anatase-type zirconium dioxide in I41/amd, (110) slab, 4.2-Å-thick slab | GGA-PBEsol | ionization potential (IP) 5.30 eV
Ga4SeS3 in Cm, sheet, 1 layer | r2SCAN+rVV10 (remark: doubtful) | ionization potential (IP) 6.38 eV
lithium aluminium hydride in P-43m, (110) slab, 11.3-Å-thick slab | AM05 | ionization potential (IP) 6.87 eV
orthorhombic tridymite (SiO2) in C2221, (110) surface, 13.1 Å film | HSE06@PBE | ionization potential (IP) 7.82 eV [observed: SiO2 (amorphous): ionisation energy 9.4 eV]